DFT results

When the ($\mathrm{P_{Si}}$ + $\mathrm{B_{Si}}$) complex in β-silicon nitride (charge +1, spin 1/2, about C1 symmetry, nucleus: N with 3 Si at 1.74 Å, 2.83 Å from the atom with the most spin) is calculated with r²SCAN on HSE06 geometries (remark: in a test radical the isotropic part was over 25% off the all-electron value), the isotropic part of the nitrogen-14 hyperfine tensor is 7.57 MHz and the ¹⁴N dipolar HFCC A$_{dip}$ (A∥ = A$_{iso}$ + 2A_dip) is 5.42 MHz.